hexagonal ZnAuV4C2 in P-6m2, hexagonal
functional: DFT-r2SCAN
real part of the dielectric function at 633 nm: 5.0
ε2 at 633 nm: 29

hexagonal Pd2Mg4GeSi in P-6m2, hexagonal
functional: DFT-r2SCAN
real part of the dielectric function at 633 nm: 3.6
ε2 at 633 nm: 21

monoclinic GaPtBa2 in P2_1/m, monoclinic
functional: DFT-r2SCAN
real part of the dielectric function at 633 nm: -2.2
ε2 at 633 nm: 14

tetragonal RhNiLaSbP in P4/nmm, tetragonal
functional: DFT-r2SCAN
real part of the dielectric function at 633 nm: 1.5
ε2 at 633 nm: 11

Mg5Rh4Zn in P4/mmm
functional: DFT-r2SCAN
real part of the dielectric function at 633 nm: -12
ε2 at 633 nm: 15

tetragonal In4Ag3MgLa2 in P-4m2, tetragonal
functional: DFT-r2SCAN
real part of the dielectric function at 633 nm: -4.4
ε2 at 633 nm: 14

tetragonal AlCuBaGe2 in I-4m2, tetragonal
functional: DFT-r2SCAN
real part of the dielectric function at 633 nm: 1.4
ε2 at 633 nm: 21

SrAcGa3 in Cmcm
functional: DFT-r2SCAN
real part of the dielectric function at 633 nm: 4.4
ε2 at 633 nm: 18

tetragonal Bi2Pd2Sr in P4/nmm, tetragonal
functional: r²SCAN+rVV10
real part of the dielectric function at 633 nm: -6.6
ε2 at 633 nm: 7.2

orthorhombic VZrP in Pnma, orthorhombic
functional: DFT-r2SCAN
real part of the dielectric function at 633 nm: 2.1
ε2 at 633 nm: 22

monoclinic Ru5Ti3P4 in Pm, monoclinic
functional: DFT-r2SCAN
real part of the dielectric function at 633 nm: 9.0
ε2 at 633 nm: 30

Ti3Rh4Cu in P4/mmm
functional: DFT-r2SCAN
real part of the dielectric function at 633 nm: 10
ε2 at 633 nm: 24